Calculated properties

HSE06 hybrid DFT run on ferroelectric orthorhombic HfO₂, complex formed by Ta on the Hf site and Sc on the Hf site, charge -1, spin 1/2, about C1 symmetry, nucleus: Ta with 7 O at 1.98 to 2.33 Å, part of the defect and with the most spin (remark: transition-metal guests' couplings missed their lab check; much of the isotropic part may be the PAW potential's error; the PAW potential made test molecules' isotropic parts too large; the electron may be partly the host's own; the orbital term is left out, and may be large; the isotropic part lacks core polarization; in a test radical the isotropic part was over 25% off the all-electron value) finished: isotropic hyperfine coupling constant of ¹⁸¹Ta = -466 MHz
DD-PBE0 on HSE06 geometries run on monoclinic ZrO₂ [#14], complex formed by an O self-interstitial and Ta on the Zr site, charge 0, spin 1/2, about C1 symmetry, nucleus: Ta with 7 O at 1.94 to 2.31 Å, part of the defect, 3.73 Å from the atom with the most spin (remark: transition-metal guests' couplings missed their lab check; this charge is never the stable one; the PAW potential made test molecules' isotropic parts too large; the isotropic part lacks core polarization) finished: isotropic hyperfine coupling constant of ¹⁸¹Ta = -0.60 MHz